DFT results

Formula, Space group, Functional, Remark, Result
"Fm-3m HfN(100) on I4/mmm Cs2HgO2(001), fit 2", -, r2SCAN+rVV10, -, shortest interatomic distance across the interface 1.82 Å; interfacial dipole shift 0.524 eV
junction between AlAs0.625P0.375 and GaP0.25Sb0.75 on a (001) In0.25Ga0.75As substrate, -, HSE06 with spin–orbit coupling, -, conduction band step from AlAs0.625P0.375 to GaP0.25Sb0.75 0.426 eV; valence band step from GaP0.25Sb0.75 to AlAs0.625P0.375 -1.31 eV; theoretical Eg(AlAs0.625P0.375) 1.74 eV; theoretical Eg(GaP0.25Sb0.75) 0.863 eV
R-3m Bi2Te2Se(0001) on Pca21 ZrO2(100), -, r2SCAN+rVV10, -, separation work 0.327 J/m2; shortest interatomic distance across the interface 3.18 Å; interfacial dipole shift -0.488 eV
"Na3As (0001) [P63/mmc] with a Pt (111) [Fm-3m] overlayer, fit 2", -, r2SCAN+rVV10, this method failed a lab check: work of separation, separation work 1.62 J/m2
interface between Pd (111) and CaF2 (111), -, r2SCAN+rVV10, -, interlayer distance at the interface 2.44 Å
"Hf (0001) [P63/mmc]/BN (0001) [P63/mmc] Schottky contact, fit 2", -, r2SCAN+rVV10 with HSE06 band edges, this method failed a lab check: a barrier's change between two metals on one substrate, barrier height ΦBn 2.06 eV; barrier height ΦBp 3.46 eV
"Si (110) [Fd-3m] with a RhTe (10-10) [P63/mmc] overlayer, fit 2", -, r2SCAN+rVV10, this method failed a lab check: work of separation, separation work 2.31 J/m2
BeSnAsP, "Cc, No. 9", evGW0, -, theoretical bandgap 1.6 eV
PbS (111) [Fm-3m] with an Al2O3 (0001) [R-3c] overlayer, -, r2SCAN+rVV10, -, separation work 0.929 J/m2; shortest interatomic distance across the interface 2.28 Å; interfacial dipole shift 0.0124 eV
I-42d CdGeAs2(100) on P4/nmm TmOI(001), -, r2SCAN+rVV10, -, separation work 0.204 J/m2; shortest interatomic distance across the interface 3.44 Å; interfacial dipole shift 0.0780 eV
Fm-3m Xe(100) on Fd-3m Si(100), -, r2SCAN+rVV10, -, separation work 0.161 J/m2; shortest interatomic distance across the interface 3.60 Å; interfacial dipole shift -0.433 eV
vertical LaOBr/SnS2 heterostructure of monolayers, -, HSE06 with r2SCAN's spin-orbit shift, -, theoretical Eg(SnS2) 2.46 eV; theoretical Eg(LaOBr) 5.54 eV